Calculated properties

Calculations on thermal ALD of TiN on N/Ti-terminated TiN(100) from Ti(N(CH3)2)3Cp, then (CH3)2NNH2 (doses: 10 Pa for 2 s then 100 Pa for 10 s, with 5 s purges) with a mean-field microkinetic model on optB88-vdW//rev-vdW-DF2 (worse than guessing on published processes) (remark: this model missed its lab check; the model lacks some of a nitride's states, so a lack of growth may be false; growth from the precursor alone may be false; the model has no sink for the precursor's carbon, so any that stays limits growth; no growth of TiN; that may be false, as this functional puts deposition too far uphill) yield a net N growth per cycle (100 °C) of 0.00 atoms/nm², a net Ti growth per cycle (100 °C) of 0.00 atoms/nm², a net N growth per cycle (200 °C) of 0.00 atoms/nm², a net Ti growth per cycle (200 °C) of 0.00 atoms/nm², a net N growth per cycle (300 °C) of 0.11 atoms/nm² and a net Ti growth per cycle (300 °C) of 0.11 atoms/nm².